Crystal	Symmetry	Functional	Result
InCrSe3	P21/m	r2SCAN+rVV10	electron band mass 0.73 m_0
La6NiIr2Pt	R3, rhombohedral	DFT (r2SCAN)	EFG V_zz (Ni) -2.48 ×10²¹ V/m²; η_Q(Ni) 0.00; magnitude of the Ni quadrupole coupling constant 9.71 MHz; highest ν_NQR(Ni) 4.86 MHz